Calculated properties

thermal-mode ALD Mo on Mo(110) (precursor: MoI<sub>4</sub>, co-reactant: B<sub>2</sub>H<sub>6</sub>), doses: 10 Pa for 2 s then 100 Pa for 10 s, with 5 s purges
functional: a mean-field microkinetic model on r²SCAN+rVV10//rev-vdW-DF2 (worse than guessing on published processes)
remark: this model missed its lab check; no growth of Mo, with solid MoB2 favoured; that may be false, as this functional puts deposition too far uphill
net Mo growth per cycle (100 °C): 0.00 atoms/nm²
net Mo growth per cycle (200 °C): 0.037 atoms/nm²